[r2SCAN-D4/SMD//B3LYP-D4] Si-H bond breaking by aqueous OH⁻ etchant on silicon (SiH(SiH3)2-H cluster model), 2 additional explicit water molecules, 1 M etchant, associative mechanism (remark: this method missed its lab check): ΔG(separated reactants → reactant complex) at 25 °C = 29.6 kJ/mol, ΔG‡(TS1) vs. separated reactants (Si–O formation, 25 °C) = 38.1 kJ/mol, Gibbs energy change from the separated reactants to the first intermediate (adduct) at 25 °C = 23.6 kJ/mol, ΔG of the second intermediate vs. separated reactants (bond broken, new group bound to the center, 25 °C) = 38.3 kJ/mol, G(product complex) − G(separated reactants) at 25 °C = -65.7 kJ/mol